{"formula": "CH(SiH₃)CHCHCHCH ring adsorbed on the Si-terminated (011) face of RhSi in the MnP structure (cell setting b < a < c)", "xc": "rev-vdW-DF2", "remark": "a pose with a barely broken bond is lower; some starts fell apart, so it may be short-lived", "d(Si_ads–Rh_surf), shortest [angstrom]": 2.48, "d(H_ads–Rh_surf), shortest [angstrom]": 1.77, "d(C_ads–Si_surf), shortest [angstrom]": 1.93, "d(C_ads–Rh_surf), shortest [angstrom]": 2.37, "d_max(Si-H) within the adsorbate [angstrom]": 1.89, "length of the Si–C bond in the adsorbed state [angstrom]": 1.89}
{"formula": "SiH₃/Rh(211) adsorption system", "xc": "rev-vdW-DF2", "remark": "a bond is so stretched that an adsorbate may be little more than its pieces; some starts fell apart, so it may be short-lived", "d(Si_ads–Rh_surf), shortest [angstrom]": 2.30, "d(H_ads–Rh_surf), shortest [angstrom]": 1.65, "length of the Si–H bond in the adsorbed state [angstrom]": 1.49}